Calculated properties

cubic CaSiO3 perovskite (Pm-3m), ruthenium replacing silicon, site fraction 1/7 by r2SCAN+rVV10 → net spin magnetic moment per cell 2 Bohr magnetons, maximum atom-resolved spin moment 1.137 Bohr magnetons